Calculated properties

Within harmonic transition-state theory on optB88-vdW//rev-vdW-DF2, the elementary step HCl* → Cl* + H* on O/Mo(110) (O precoverage 10.7 nm⁻²) (periodic surface cell of 1.12 square nanometres) (remark: the same calculation in rev-vdW-DF2 missed its lab check on clean surfaces' barriers; the layer rearranges into a lower form than its reference; the layer has a lower arrangement that the search missed; the saddle is mainly another motion than the bond's breaking) is found to have a log10 of the backward rate constant in s⁻¹ (300 °C, per site at unit coverages) of -3.0. Within harmonic transition-state theory on rev-vdW-DF2, the reaction (CH3)3CN* → CH3C(CH2)(CH3)N* + H* on Si-terminated tetragonal MoSi2(112) (remark: this method missed its lab check on barriers; the surface itself rearranges) is found to have a log10 of the backward rate constant in s⁻¹ (300 °C, per site at unit coverages) of -5.7. the reaction MoCp2(NH)* → MoCp2* + NH* on Mo/N-terminated β-Mo2N(001) was studied in harmonic transition-state theory on RPBE//rev-vdW-DF2 (remark: the barrier may be far too high, as the path may not begin at the reactant's lowest pose), where its log10 of the backward rate constant in s⁻¹ (300 °C, per site at unit coverages) equals 2.9. Within harmonic transition-state theory on r2SCAN+rVV10//rev-vdW-DF2, the splitting of adsorbed H2 into 2 adsorbed hydrogen atoms on the ruthenium (10-15) surface carrying 2.4 cyclopentadienyl groups per square nanometer (periodic surface cell of 1.69 square nanometres) (remark: the same calculation in rev-vdW-DF2 missed its lab check on clean surfaces' barriers; the search may have missed a lower arrangement of the layer) is found to have a log10 of the backward rate constant in s⁻¹ (300 °C, per site at unit coverages) of 7.2 and a log10 of the reaction probability per collision from the gas (300 °C, if the layer doesn't block it) of 0.0. the elementary step SiBrI2* + * → SiBrI* + I* on TaSi2(10-12) with Si termination was studied in harmonic transition-state theory on RPBE//rev-vdW-DF2 (remark: the surface itself rearranges), where its log10 of the backward rate constant in s⁻¹ (300 °C, per site at unit coverages) equals 10.0. Within harmonic transition-state theory on rev-vdW-DF2, the reaction TiI4* + SiI3* → TiI3* + SiI4* on Si-terminated C49-TiSi2(021) (axes a < c < b) (remark: this method missed its lab check on barriers; close to its periodic image, so may depend on the cell's size; further bonds break past the saddle) is found to have a log10 of the backward rate constant in s⁻¹ (300 °C, per site at unit coverages) of 13.1. Within harmonic transition-state theory on r2SCAN+rVV10//rev-vdW-DF2, the reaction CoCl2* + SiI3* → CoCl* + SiClI3* on Co/Si-terminated CoSi(100) (remark: the same calculation in rev-vdW-DF2 missed its lab check on barriers; the energy of spin polarization is rev-vdW-DF2's; an adsorbate has partly split; only an estimate, as no saddle converged; the slab's lower magnetic state isn't used; further bonds break past the saddle) is found to have a log10 of the backward rate constant in s⁻¹ (300 °C, per site at unit coverages) of 13.0. Within harmonic transition-state theory on RPBE//rev-vdW-DF2, AlH2Cl(ads) → AlHCl(ads) + H(ads) on Al-terminated γ-TiAl(110) is found to have a log10 of the backward rate constant in s⁻¹ (300 °C, per site at unit coverages) of 9.0 and a log10 of the reaction probability per collision from the gas (300 °C) of 0.0. Within harmonic transition-state theory on RPBE//rev-vdW-DF2, BN* → B* + N* on Si-terminated CoSi2(111) (remark: the surface itself rearranges; the saddle has no imaginary mode on a rigid slab) is found to have a log10 of the backward rate constant in s⁻¹ (300 °C, per site at unit coverages) of 10.6. Si3H8* → SiH3SiH2SiH2* + H* on the Sc/Si-terminated ScSi(010) surface (lattice constants c < a < b) was studied in harmonic transition-state theory on rev-vdW-DF2 (remark: this method missed its lab check on barriers; the program warned about an electronic state; it probably has a faster way to split), where its log10 of the backward rate constant in s⁻¹ (300 °C, per site at unit coverages) equals 9.7. Within harmonic transition-state theory on optB88-vdW//rev-vdW-DF2, SiFN(CH3)2* dissociation into N(CH3)2* and SiF* on the Ni/Si-terminated NiSi(111) surface (remark: the same calculation in rev-vdW-DF2 missed its lab check on barriers) is found to have a log10 of the backward rate constant in s⁻¹ (300 °C, per site at unit coverages) of 5.0. the reaction Al(C2H5)(acac)* → Al(C2H5)* + acac* on Al-terminated θ-CuAl2(001) (acac: acetylacetonate) was studied in harmonic transition-state theory on r2SCAN+rVV10//rev-vdW-DF2 (remark: the same calculation in rev-vdW-DF2 missed its lab check on barriers; the surface itself rearranges; DFT didn't follow the whole path), where its log10 of the backward rate constant in s⁻¹ (300 °C, per site at unit coverages) equals 7.3. the dissociation of adsorbed AlFI2 into adsorbed AlI2 and F on the Al/Ni-terminated NiAl(110) surface was studied in harmonic transition-state theory on r2SCAN+rVV10//rev-vdW-DF2 (remark: the same calculation in rev-vdW-DF2 missed its lab check on barriers), where its log10 of the backward rate constant in s⁻¹ (300 °C, per site at unit coverages) equals 11.8 and its log10 of the reaction probability per collision from the gas (300 °C) equals 0.0. the dissociation of adsorbed Al(CH3)3Cl into adsorbed Al(CH3)3 and Cl on Rh(211) was studied in harmonic transition-state theory on rev-vdW-DF2 (remark: this method missed its lab check on barriers; the saddle is mainly another motion than the bond's breaking; further bonds break past the saddle), where its log10 of the backward rate constant in s⁻¹ (300 °C, per site at unit coverages) equals 0.9. SiF3I* dissociation to SiF2I* + F* on Si-terminated RhSi(011), a MnP-type structure indexed with b < a < c was studied in harmonic transition-state theory on RPBE//rev-vdW-DF2 (remark: further bonds break past the saddle), where its log10 of the backward rate constant in s⁻¹ (300 °C, per site at unit coverages) equals -4.7 and its log10 of the reaction probability per collision from the gas (300 °C) equals -14.2. the reaction BN* → B* + N* on Si-terminated tetragonal WSi2(112) was studied in harmonic transition-state theory on r2SCAN+rVV10//rev-vdW-DF2 (remark: the same calculation in rev-vdW-DF2 missed its lab check on barriers; an adsorbed atom has sunk below the surface; the surface itself rearranges), where its log10 of the backward rate constant in s⁻¹ (300 °C, per site at unit coverages) equals 0.3. Within harmonic transition-state theory on r2SCAN+rVV10//rev-vdW-DF2, the Al(CH3)2Cl* + TiCl4* → Al(CH3)2Cl2* + TiCl3* step on the (110) surface of Al3Ti with Al termination (remark: the same calculation in rev-vdW-DF2 missed its lab check on barriers; may include the slab's own magnetism; close to its periodic image, so may depend on the cell's size) is found to have a log10 of the backward rate constant in s⁻¹ (300 °C, per site at unit coverages) of 2.6. the reaction Al(C2H5)3Cl* + TaCl4* → Al(C2H5)2Cl* + Ta(C2H5)Cl4* on Al-terminated Al3Ta(110) was studied in harmonic transition-state theory on RPBE//rev-vdW-DF2 (remark: the surface itself rearranges), where its log10 of the backward rate constant in s⁻¹ (300 °C, per site at unit coverages) equals 0.1. Within harmonic transition-state theory on r2SCAN+rVV10//rev-vdW-DF2, Ti(CH3)(NH3)Cl3* dissociation into Ti(CH3)Cl3* and NH3* on the N/Ti-terminated TiN(100) surface (remark: the same calculation in rev-vdW-DF2 missed its lab check on barriers; a lower minimum than the products' lies just after the saddle; only an estimate, as no saddle converged) is found to have a log10 of the backward rate constant in s⁻¹ (300 °C, per site at unit coverages) of 7.6. the reaction NH3* + O* → NH2* + OH* on Al/Co-terminated CoAl(110) was studied in harmonic transition-state theory on rev-vdW-DF2 (remark: this method missed its lab check on barriers), where its log10 of the backward rate constant in s⁻¹ (300 °C, per site at unit coverages) equals 8.0. the reaction SiSiSi* → Si2* + Si* on Ir(211) was studied in harmonic transition-state theory on r2SCAN+rVV10//rev-vdW-DF2 (remark: the same calculation in rev-vdW-DF2 missed its lab check on barriers; the barrier may be too low, as DFT didn't follow the whole path), where its log10 of the backward rate constant in s⁻¹ (300 °C, per site at unit coverages) equals 11.3. Within harmonic transition-state theory on RPBE//rev-vdW-DF2, the reaction SiH3I* → SiH2I* + H* on Ru/Si-terminated CsCl-type RuSi(110) (remark: it probably has a faster way to split) is found to have a log10 of the backward rate constant in s⁻¹ (300 °C, per site at unit coverages) of 10.3 and a log10 of the reaction probability per collision from the gas (300 °C) of 0.0. Within harmonic transition-state theory on RPBE//rev-vdW-DF2, CH2N* ⟶ CH2* + N* at the Si-terminated (011) facet of PtSi (lattice constants b < a < c) (remark: the surface itself rearranges; a lower minimum than the products' lies just after the saddle; a much lower path may exist) is found to have a log10 of the backward rate constant in s⁻¹ (300 °C, per site at unit coverages) of 3.9. SiHOCH3* → CH3O* + SiH* on Si-terminated NbSi2(10-12) was studied in harmonic transition-state theory on optB88-vdW//rev-vdW-DF2 (remark: the same calculation in rev-vdW-DF2 missed its lab check on barriers), where its log10 of the backward rate constant in s⁻¹ (300 °C, per site at unit coverages) equals 7.1. Within harmonic transition-state theory on rev-vdW-DF2, the dissociation of adsorbed AlHBr2 into adsorbed AlBr2 and H on W(110) (remark: this method missed its lab check on barriers; a bond is so stretched that an adsorbate may be little more than its pieces) is found to have a log10 of the backward rate constant in s⁻¹ (300 °C, per site at unit coverages) of 8.1. Within harmonic transition-state theory on optB88-vdW//rev-vdW-DF2, the dissociation of adsorbed AlHI into adsorbed AlH and I on the Al/Rh-terminated RhAl(110) surface (remark: the same calculation in rev-vdW-DF2 missed its lab check on barriers) is found to have a log10 of the backward rate constant in s⁻¹ (300 °C, per site at unit coverages) of 6.8.